DFT results

Crystal	Symmetry	Method	Result
orthorhombic CaH<sub>4</sub>C<sub>4</sub>O<sub>6</sub>	C222<sub>1</sub>, no. 20	r2SCAN	1s orbital population per H atom (occupied states) 0.5; occupied H 1s band center relative to the valence band maximum -5.60 eV; 2p orbital population per C atom (occupied states) 2.2; occupied C 2p band center relative to the valence band maximum -5.56 eV; 2p orbital population per O atom (occupied states) 4.8; occupied O 2p band center relative to the valence band maximum -3.06 eV
tetragonal La<sub>2</sub>Ir<sub>4</sub>InAs<sub>3</sub>	P-4m2, no. 115	r2SCAN	5d orbital population per La atom (occupied states) 2.2; La 5d-band center vs. E<sub>F</sub> (occupied states) -3.01 eV; 4f orbital population per La atom (occupied states) 0.2; La 4f-band center vs. E<sub>F</sub> (occupied states) -2.01 eV; 5d orbital population per Ir atom (occupied states) 8.0; Ir 5d-band center vs. E<sub>F</sub> (occupied states) -3.00 eV